Calculations on Al (fcc) GB Σ9 (111)/(-1-15) (asymmetric tilt about [1-10]) with r2SCAN + Landauer transport (remark: this method missed its lab check) yield a resistance-area product of 0.312 fΩ m², a mean electron reflection probability for incidence from the (111) grain of 29.2 %, a mean electron reflection probability for incidence from the (-1-15) grain of 32.4 % and an area-normalized Landauer conductance of 0.9852 ×10¹⁵ S/m².
With LDA, we obtain for wurtzite-structure GaN containing 16.7 at.% zinc and 16.7 at.% silicon relative to total cations (stress-free, one quasi-random Ga32Zn8Si8N48 cell) (remark: the same calculation in r2SCAN+rVV10 missed its lab check) a high-frequency relative permittivity ε∞ perpendicular to c of 5.61 and an electronic contribution-only relative permittivity ε∞,33, 3 ∥ c of 5.81.
Calculations on the reaction O-H* + Hf(NMe2)4 → O-Hf(NMe2)3* + HNMe2 (Hf(NMe2)4 = tetrakis(dimethylamido)hafnium) at a full inhibitor layer of hexamethyldisilazane (bound by SiMe3(NHSiMe3) + H* → SiC3H9* + SiC3H11N; 2.5 per nm²), less one molecule per cell, on amorphous HfO2 film surface with an areal OH density of 6.7/nm² (1.19 nm² cell) with HSE06-D3(BJ)//r2SCAN+rVV10 (remark: not checked against measurements; one patch of a glass that a learned potential made) yield a reaction energy from the separated reactants to the adsorbed products of -1.59 eV.
With HSE06, we obtain for a Li-for-Zn substitution next to a W-for-In substitution in IGZO (InGaZnO4) (P2/m, #10) (with its cations ordered, in its lowest form at each charge) (remark: its two charges lie on unlike sites or axes; not checked against measurements) a transition level ε(2+/1+) measured from the VBM of 2.36 eV, a linear pressure coefficient of ε(+2/+1) − E_VBM of -45 meV/GPa and a shift per unit pressure of the (+2/+1) trap depth measured from the conduction band edge, EC − ET of 68 meV/GPa.
Calculations on an In atom (neighbours O at 2.06, 2.09, 2.11, 2.13 and 2.16 Å; nearest metal In at 3.20 Å; 2.17 Å from the defect) at an O vacancy (charge +1; the missing O was bonded to 2 In, 1 Ga and 1 Zn; nearest metals Ga at 1.6 Å, In at 2.2 Å, In at 2.3 Å, Zn at 2.6 Å and Ga at 3.2 Å) in amorphous multicomponent oxide with In, Ga and Zn cations in a mole ratio of 3:1:1 with r²SCAN (remark: not checked against measurements; a learned potential made the glass; the structure isn't a minimum in HSE06; it may ionize in a larger cell; this method's Ga and In couplings were 30 to 70% too small in two measured radicals; the isotropic part lacks core polarization; this form is never the stable one in HSE06) yield a ¹¹⁵In isotropic hyperfine coupling constant of 99.0 MHz, a smallest-magnitude principal value of the ¹¹⁵In hyperfine tensor of 94.0 MHz, an intermediate-magnitude principal value of the ¹¹⁵In hyperfine tensor of 96.0 MHz and a largest-magnitude eigenvalue of the In-115 hyperfine matrix of 106 MHz.
Calculations on HfCl4 adsorbed on a full inhibitor layer of pentanenitrile (bound by BuCN → C5H8N* + ½ H2; 2.7 per nm²), less one molecule per cell, on clean (110) surface of tungsten (1.48 nm² cell) with rev-vdW-DF2//r2SCAN+rVV10 (remark: not checked against measurements) yield an adsorption energy for molecular (undissociated) adsorption, negative if favorable of -2.15 eV.
With RPBE ΔSCF on r2SCAN+rVV10 geometries, we obtain for a Cl atom (bonded to Si, and to Ru of the surface; Cl-Si 2.39 Å, Cl-surface Ru 2.41 Å; one of 2 alike) of intact adsorbed Si2Cl6 on O(2×2)/Ru(0001) surface with hcp-site O at 1/4 ML coverage (coverage 0.99 per nm²) (remark: not checked against measurements; at best metastable, as a reacted form is lower) a Cl 2p3/2 binding energy shift relative to Cl bonded to Si in gas-phase Si2Cl6 (work function of the adsorbate-free surface added) of -2.99 eV.
Calculations on the aqueous conversion of [Hf(C3H6NO2)(OH)3(H2O)] (distorted octahedral, singlet, ligand bound by 1 amine N and 1 carboxyl O) to [Hf(C3H7NO2)(OH)4] (trigonal bipyramidal, singlet, ligand bound by 1 carboxyl O, protonated at amine N) (balanced by liquid water; ligand, in any protonation state: β-alaninate) with ωB97M-V/SMD//B3LYP-D4 with no outer waters (remark: not checked against measurements) yield a standard Gibbs free energy change at 25 °C of 23.6 kJ/mol.
With r2SCAN on HSE06 geometries, we obtain for a Ga-for-Si substitution next to a P-for-Si substitution in low quartz (silicon dioxide) (charge -1, spin 1/2, about C1 symmetry, nucleus: P with 4 O at 1.54 to 1.70 Å, part of the defect and with the most spin) (remark: this charge is never the stable one; the isotropic part lacks core polarization) an A_iso(³¹P) of 3125 MHz and a ³¹P dipolar HFC A_dip (A∥ = A_iso + 2A_dip) of 137 MHz.
Calculations on the gas-phase reaction In(NEtMe)3 + H2O → In(NEtMe)2(OH) + HNEtMe with ωB97M(2)//PBE0-D3(BJ) (remark: not checked against measurements; the saddle lies below the separated products; the reactants first form a complex; the barrier from the reactants' complex may be much higher) yield a one-step activation enthalpy at 298 K relative to the separated reactants of -49.1 kJ/mol.
With LC-ωPBE-D3(BJ)/SMD//B3LYP-D4, we obtain for the aqueous cleavage of the Si-N bond of Si(OSi(OH)3)(OH)2-NHSiH3 (a cluster model of nitride with silica on it) by HF with H3O⁺ (3 further explicit waters, etchant at 1 mol/L, its parts already together, associative path) (remark: this method missed its lab check; ωB97M-V's Si-N barriers are far below those from measured etch rates) a maximum Gibbs energy rise from the reactants or any minimum to a later transition state at 25 °C of 33.5 kJ/mol and a log10(k_Eyring/s⁻¹) per bond at 25 °C with 1 mol/L pre-associated etchant of 6.9.
Calculations on Al(CH3)2Cl* → Al(CH3)2* + Cl* on Mo(111) with r2SCAN+rVV10//rev-vdW-DF2 (remark: the same calculation in rev-vdW-DF2 missed its lab check) yield an ETS − EIS, with the adsorbed reactant as initial state of 0.27 eV and an energy of the activated complex relative to the reactant in the gas phase of -3.51 eV.
Calculations on an Al atom dissolved interstitially in amorphous La2O3 (charge +3, Fermi level at mid-gap, mean over cells' lowest sites) with PBEsol on r2SCAN geometries (remark: not checked against measurements; a learned potential made the glass; the glass settled further in some cells; this method may prefer other sites) yield an insertion energy relative to bulk Al of -4.64 eV and a solution energy relative to an isolated Al atom of -8.45 eV.
Calculations on the removal of one surface atom as AlF3(g) on fluorinated α-Al2O3(0001), with 15.3 bridging F per nm², after replacing 4.4 O per nm² by 2 F each (1.37 nm² cell) with RPBE//r2SCAN+rVV10 (remark: not checked against measurements; a rebuilt layer, which a real surface needn't reach; an upper bound) yield a ΔE_rem (minimum over sites found, any ligands supplied by the surface) of 1.62 eV.
With r2SCAN+rVV10, we obtain for a vacancy of Ga paired with O in place of N at the 180° domain wall on (10-10) in wurtzite GaN (the zigzag inversion boundary IDB*, charge -2, defect at (0.333, 0.667, 0) and (0.333, 0.667, -0.5) of the non-polar parent's cell, one defect per 99 Å² of wall) (remark: not checked against measurements; the defect partly reverses its neighbours; uncorrected for its images' field, which can attract the wall) a defect binding energy at the domain wall, where positive values favor binding of 0.175 eV and an absolute domain-to-domain energy difference of the defect of 1.026 eV.
Calculations on a N-on-O antisite defect next to a H interstitial defect in sinoite (disilicon dinitride oxide) (charge -1, spin 1/2, about Cs symmetry, nucleus: Si with 4 N at 1.70 to 1.82 Å, with the most spin, mean of 2 alike) with HSE06 (remark: this charge is never the stable one) yield a Voronoi atomic spin population ρ of 0.227 electrons, an integrated s spin density inside the atomic PAW sphere of 0.011 electrons, a l = 1 component of the spin population in the atom's PAW sphere of 0.046 electrons and an atomic d spin population ρd (PAW sphere) of 0.025 electrons.